Simulation summary

According to DFT-r2SCAN, otavite (cadmium carbonate) has a net spin moment of 0.0 Bohr magnetons per atom.

According to DFT-r2SCAN, CuHgPS$_{4}$ [Pna2$_{1}$] has an electronic contribution to the dielectric constant from r2SCAN of 7.31.

According to DFT-PBE, CsCl-type thallium(I) fluoride has a density ρ of 9.20 g/cm3, an E$_{compound}$ − E$_{competing}$ phases of 122 meV per atom and a cohesive energy (E$_{coh}$) of 3.19 eV/atom. When TlF (Pbcm) is measured, the cohesive energy is 582 kJ/mol, or 3.02 eV per atom (heats of formation). When TlF (α) is measured, the density is 8.36 g/cm³.

According to r2SCAN+U, CdFeTeO$_{6}$ [P312] has a density ρ of 5.95 g/cm3 and an E$_{compound}$ − E$_{competing}$ phases of 62 meV per atom.

According to DFT-PBEsol, LiRhSiO₄ [#91] has a net spin moment of 0.0 Bohr magnetons per atom.

At the DFT-HSE06 level, RaBaGe [Pnma] shows an enthalpy of formation of -0.5 eV/atom.

At the diffusion Monte Carlo on cohesion (with LDA's fixed nodes) level, K$_{3}$La(AsO$_{4}$)$_{2}$ [P2$_{1}$] shows a DMC cohesive energy of 4.85 eV/atom.

At the DFT-PBE level, Ni$_{2}$Mn$_{5}$O$_{12}$ [P-1] shows a theoretical band gap E$_{g}$ of 0.7 eV.

According to DFT-HSE06, Y4Zr3O12 [P-1] has a theoretical direct gap E$_{g}$^dir of 5.96 eV.

According to r2SCAN+rVV10, GeAsH [P213] has an enthalpy of formation of 0.1 eV/atom.

At the DFT-r2SCAN level, Na$_{4}$MoO$_{5}$ [F-43m] shows a net spin moment of 0.0 Bohr magnetons per atom.

At the r2SCAN+rVV10 level, SiAsH [R-3] shows a net spin moment of 0.0 Bohr magnetons per atom.

According to DFT-r2SCAN, MnVO$_{4}$ [P2$_{1}$/c] has a density ρ of 4.93 g/cm3, an E$_{compound}$ − E$_{competing}$ phases of 19 meV per atom, a cohesive energy (E$_{coh}$) of 5.54 eV/atom and a total density of states (TDOS) at E$_{F}$ of 0.14 per eV per atom.

At the DFT-r2SCAN level, VCo2B4 [Immm] shows a density ρ of 6.55 g/cm3, a cohesive energy (E$_{coh}$) of 6.07 eV/atom and a total density of states (TDOS) at E$_{F}$ of 0.30 per eV per atom.

According to r2SCAN+U+rVV10, Fr$_{3}$Mn$_{2}$F$_{9}$ [C2] (remark: the magnetic order is undecided) has a largest site-resolved magnetic moment of 3.21 μB, a magnetic polarization J of 0.36 T and an energy by which FM order is favored over the best competing order of 0.0 meV per magnetic atom.

According to DFT-PBE, ZrTa$_{2}$Si [I4$_{1}$/amd] has a volume per atom of 18 A^3/atom.

According to r2SCAN+rVV10, RbAgBr2 [R-3m] (no spin) has an enthalpy of formation of -1.0 eV/atom.

At the a learned potential, harmonic, on a structure that the potential relaxed and DFT didn't level, Pb$_{2}$GaCl$_{7}$ [Pmn2$_{1}$] shows a MLIP-predicted lowest ω$_{opt}$(Γ) (< 0 if imaginary) of 23 1/cm, a maximum phonon frequency at Γ from a machine-learned interatomic potential (no NAC) of 396 1/cm, a MLIP-predicted frequency of the softest cell-doubling mode (negative for an unstable mode) of 16 1/cm, a most negative phonon frequency (MLIP, 0 if no imaginary modes) of 0 1/cm, a maximum phonon frequency (machine-learning potential) of 401 1/cm and an average phonon frequency from a machine-learning interatomic potential of 142 1/cm.

At the DFT-PBE level, Au$_{4}$Al [I4/m] shows a density ρ of 15.55 g/cm3, an E$_{compound}$ − E$_{competing}$ phases of 16 meV per atom, a cohesive energy (E$_{coh}$) of 3.33 eV/atom and a total density of states (TDOS) at E$_{F}$ of 0.27 per eV per atom. Experiment gives Au4Al (cubic, P4132) a density of 16.2 g/cm³.

According to r2SCAN+U, CuMn$_{2}$F$_{6}$ [C2/m] has a bulk modulus K of 85 GPa.

According to r2SCAN+U, CsK$_{2}$MnO$_{4}$ [I-42m] has a net spin moment of 0.0 Bohr magnetons per atom.

At the DFT-r2SCAN level, EuTiSbO₆ [#149] shows a theoretical band gap E$_{g}$ of 0.5 eV.

According to r2SCAN+U, MnZrV$_{2}$O$_{8}$ [I-4m2] has a largest site-resolved magnetic moment of 4.27 μB, a magnetic polarization J of 0.00 T and an energy by which FM order is favored over the best competing order of -2 meV per magnetic atom.

At the DFT-PBE level, MgSn$_{2}$F$_{6}$ [Fdd2] shows a volume per atom of 23 A^3/atom.

At the r2SCAN+rVV10 level, AgZr$_{3}$Se$_{6}$ [P31m] (no spin) shows a density ρ of 5.41 g/cm3, a cohesive energy (E$_{coh}$) of 5.05 eV/atom and a total density of states (TDOS) at E$_{F}$ of 0.399 per eV per atom.

According to r2SCAN+U, Fe2BTe4O12 [I212121] has a largest site-resolved magnetic moment of 3.78 μB, a magnetic polarization J of 0.00 T and an energy by which FM order is favored over the best competing order of -3.6 meV per magnetic atom.

At the r2SCAN+rVV10 level, Tl$_{2}$CuF$_{4}$ [Cmce] (remark: the magnetic order is undecided) shows a net spin moment of 0.1 Bohr magnetons per atom.

According to DFT-r2SCAN, K$_{4}$Mn$_{7}$As$_{6}$ [P-4m2] has a density ρ of 4.12 g/cm3, an E$_{compound}$ − E$_{competing}$ phases of 31 meV per atom and a cohesive energy (E$_{coh}$) of 3.14 eV/atom.

According to r2SCAN0, HeCs2SiF6 [P-3m1] has a theoretical direct gap E$_{g}$^dir of 9.87 eV, a density ρ of 3.16 g/cm3 and an E$_{compound}$ − E$_{competing}$ phases of 46 meV per atom.

At the DFT-HSE06 level, CsHfO₂F [#123] shows a theoretical direct gap E$_{g}$^dir of 4.81 eV, a density ρ of 7.76 g/cm3 and an E$_{compound}$ − E$_{competing}$ phases of 272 meV per atom.

According to derived from the filling of voids (a learned potential's choice of filling), AgVF$_{6}$ [P312] (element: Li) has a Li intercalation capacity of 96 mAh/g.

According to r2SCAN+rVV10, Cs$_{2}$TeBr$_{6}$ (cesium tellurium bromide) [P-3m1] has a theoretical direct gap E$_{g}$^dir of 2.48 eV.